hydroxylated monoclinic HfO2(-111), with 2.3 terminal OH and 2.3 bridging OH per nm², O atom (in Cl2OV; bonded to V, and to Hf of the surface) of the adsorbed product of the step O-H* + VOCl3 → O-VOCl2* + HCl, coverage 0.76 per nm²
functional: r2SCAN ΔSCF on r2SCAN+rVV10 geometries
remark: not checked against measurements; the product may have lower forms
O 1s binding energy minus that of O bonded to V in gaseous VOCl₃: -2.68 eV
ΔBE_initial(O 1s) vs. O bonded to V in VOCl₃(g): -1.25 eV
screening contribution to the O 1s binding energy shift with respect to O bound to V in gaseous VOCl₃: -1.43 eV